Computed values

lithium mercury oxide (Li2HgO2) (space group I4/mmm) | r2SCAN+rVV10 with independent particles and HSE06's gap, where absorption reaches 1 per μm (remark: 1.20 eV above the gap) | photon energy at which absorption reaches 1 per μm: 3.28 eV
tin tungstate (space group P2_1/c), gap: G0W0, wavelength: 589, thickness: 500 | r2SCAN with independent particles and G0W0's gap, where absorption reaches 1 per μm | photon energy at which absorption reaches 1 per μm: 3.71 eV
KSn2I5 (space group I4/mcm) | r2SCAN+rVV10 with independent particles and HSE06's gap, where absorption reaches 1 per μm (remark: by direct transitions alone, 0.42 eV above the indirect gap) | photon energy at which absorption reaches 1 per μm: 2.42 eV
lithium silver strontium oxide (LiAgSr2O4) (space group P4/mmm) | r2SCAN with independent particles and r2SCAN's gap, where absorption reaches 1 per μm (remark: by direct transitions alone, 0.88 eV above the indirect gap) | photon energy at which absorption reaches 1 per μm: 1.95 eV
(POBr3)(Br2)3 (space group P6_3) | an independent-particle absorption spectrum (r2SCAN+D4, shifted to HSE06's gap) | photon energy at which absorption reaches 1 per μm: 3.27 eV | electronic permittivity by independent particles: 3.69 | long-wave birefringence by independent particles: 0.414 | long-wave refractive index by independent particles: 1.92 | Abbe number: 10.8 | calculated height of the onset of absorption above the band gap: 0.25 eV
cubic germanium telluride (space group Fm-3m) | an independent-particle absorption spectrum (r2SCAN, shifted to HSE06's gap) | photon energy at which absorption reaches 1 per μm: 0.50 eV | electronic permittivity by independent particles: 65.72 | spread of the onset of absorption between polarisations: 0.00 eV | calculated height of the onset of absorption above the band gap: 0.00 eV [measured: GeTe (R3m): electronic permittivity = 36 (295 K)]
Sb2O2ICl (space group C2/m) | an independent-particle absorption spectrum (r2SCAN, shifted to HSE06's gap) (remark: by direct transitions alone, 0.20 eV above the indirect gap) | photon energy at which absorption reaches 1 per μm: 3.32 eV
cesium phosphide (Cs3P11) (space group R32) | r2SCAN with independent particles and HSE06's gap, where absorption reaches 1 per μm (remark: by direct transitions alone, 0.03 eV above the indirect gap) | photon energy at which absorption reaches 1 per μm: 2.67 eV
AlSnO(BO3) (space group Pnma) | r2SCAN with independent particles and HSE06's gap, where absorption reaches 1 per μm (remark: 0.35 eV above the gap) | photon energy at which absorption reaches 1 per μm: 4.01 eV
foordite tin niobate | r2SCAN+rVV10 with independent particles and HSE06's gap, where absorption reaches 1 per μm (remark: by direct transitions alone, 0.13 eV above the indirect gap) | photon energy at which absorption reaches 1 per μm: 2.58 eV
NaAlSi2C3 (space group P6_3/mmc) | r2SCAN+rVV10 with independent particles and HSE06's gap, where absorption reaches 1 per μm (remark: by direct transitions alone, 0.73 eV above the indirect gap) | photon energy at which absorption reaches 1 per μm: 3.68 eV
WSi2P4 (space group P6_3/mmc) | r2SCAN+rVV10 with independent particles and HSE06's gap, where absorption reaches 1 per μm | photon energy at which absorption reaches 1 per μm: 1.10 eV
BaAlGeF (space group P3m1) | r2SCAN+rVV10 with independent particles and HSE06's gap, where absorption reaches 1 per μm (remark: by direct transitions alone, 0.82 eV above the indirect gap) | photon energy at which absorption reaches 1 per μm: 1.75 eV
CdGaPS (space group R3m) | r2SCAN with independent particles and HSE06's gap, where absorption reaches 1 per μm | photon energy at which absorption reaches 1 per μm: 2.19 eV
RbAuSe (space group Pmma) | r2SCAN+rVV10 with independent particles and r2SCAN+rVV10's gap, where absorption reaches 1 per μm (remark: by direct transitions alone, 0.28 eV above the indirect gap) | photon energy at which absorption reaches 1 per μm: 1.70 eV
ordered SnTe0.5Se0.5 (space group Pmn2_1) | r2SCAN with independent particles and G0W0's gap, where absorption reaches 1 per μm (remark: by direct transitions alone, 0.43 eV above the indirect gap) | photon energy at which absorption reaches 1 per μm: 1.31 eV
thoreaulite (SnTa2O6) | r2SCAN+rVV10 with independent particles and HSE06's gap, where absorption reaches 1 per μm (remark: by direct transitions alone, 0.11 eV above the indirect gap) | photon energy at which absorption reaches 1 per μm: 3.13 eV
rubidium telluride (Rb2Te2) (space group Pbam) | r2SCAN+rVV10 with independent particles and HSE06's gap, where absorption reaches 1 per μm (remark: by direct transitions alone, 0.59 eV above the indirect gap) | photon energy at which absorption reaches 1 per μm: 2.23 eV
potassium copper sulfide (KCuS) (space group P6_3/mmc) | r2SCAN+rVV10 with independent particles and HSE06's gap, where absorption reaches 1 per μm | photon energy at which absorption reaches 1 per μm: 1.74 eV
BSeBr (space group Pnma), gap: HSE06, wavelength: 589, thickness: 500 | r2SCAN with independent particles and HSE06's gap, where absorption reaches 1 per μm (remark: by direct transitions alone, 0.12 eV above the indirect gap) | photon energy at which absorption reaches 1 per μm: 3.08 eV
potassium copper gold arsenide (K3CuAu2As2) (space group C2/m), gap: HSE06, wavelength: 589, thickness: 500 | r2SCAN with independent particles and HSE06's gap, where absorption reaches 1 per μm (remark: by direct transitions alone, 0.13 eV above the indirect gap) | photon energy at which absorption reaches 1 per μm: 1.58 eV
mercury molybdenum oxide (Hg2Mo2O7) (space group P-1) | r2SCAN with independent particles and HSE06's gap, where absorption reaches 1 per μm (remark: by direct transitions alone, 0.04 eV above the indirect gap) | photon energy at which absorption reaches 1 per μm: 3.29 eV
rubidium silver bromide (RbAgBr2) (space group Cmcm) | r2SCAN+rVV10 with independent particles and HSE06's gap, where absorption reaches 1 per μm (remark: by direct transitions alone, 0.17 eV above the indirect gap) | photon energy at which absorption reaches 1 per μm: 3.34 eV
NbOBrCl (space group C2), gap: HSE06, wavelength: 496, thickness: 500 | r2SCAN with independent particles and HSE06's gap, where absorption reaches 1 per μm (remark: by direct transitions alone, 0.24 eV above the indirect gap) | photon energy at which absorption reaches 1 per μm: 2.12 eV